Computed values

According to r²SCAN, Sr2Al3Si (space group Pmm2) has a Bader volume averaged over Sr sites of 21.1 Å3, a Bader volume averaged over Al sites of 25.7 Å3 and a Bader volume averaged over Si sites of 40.6 Å3.
At the r²SCAN level, PtAlGe (space group F-43m) shows a Bader volume averaged over Pt sites of 28.6 Å3, a Bader volume averaged over Al sites of 6.5 Å3 and a Bader volume averaged over Ge sites of 16.9 Å3.
At the r²SCAN level, Li3Ho3ZrS8 (space group R-3m) shows a Bader volume averaged over Li sites of 3.9 Å3, a Bader volume averaged over Ho sites of 14.9 Å3, a Bader volume averaged over Zr sites of 12.3 Å3 and a Bader volume averaged over S sites of 30.9 Å3.
According to r2SCAN+rVV10, RaP3 (space group C2/m) has a Bader volume averaged over Ra sites of 30.6 Å3 and a Bader volume averaged over P sites of 24.5 Å3.
At the r²SCAN level, Pt2Cu2Au (space group Cmmm) shows a Bader volume averaged over Pt sites of 17.2 Å3, a Bader volume averaged over Cu sites of 10.5 Å3 and a Bader volume averaged over Au sites of 17.4 Å3.
At the r2SCAN+U level, Fr2NpBr6 (space group Fm-3m) shows a Bader volume averaged over Fr sites of 45.1 Å3, a Bader volume averaged over Np sites of 19.3 Å3 and a Bader volume averaged over Br sites of 41.5 Å3.
According to r2SCAN+rVV10, Ag2CdGeTe3Se (space group Cm) has a Bader volume averaged over Ag sites of 24.5 Å3, a Bader volume averaged over Cd sites of 24.3 Å3, a Bader volume averaged over Ge sites of 19.8 Å3, a Bader volume averaged over Te sites of 38.7 Å3 and a Bader volume averaged over Se sites of 31.2 Å3.
At the r²SCAN level, CrPd8Au2 (space group C2/m) shows a Bader volume averaged over Cr sites of 10.6 Å3, a Bader volume averaged over Pd sites of 15.4 Å3 and a Bader volume averaged over Au sites of 17.2 Å3.